crystal, symmetry, system, theory, average nearest-neighbor distance [Å], separation of the film's two opposite outermost atomic planes [Å], minimum distance between any two atoms [Å]
(100)-oriented Au4InSi surface, P-1, 4.5 Å film, PBEsol, 2.477, 3.110, 2.383
(100)-oriented Fe3Ni7 surface, C2/m, 12.4 Å film, r²SCAN, 2.413, 11.01, 2.371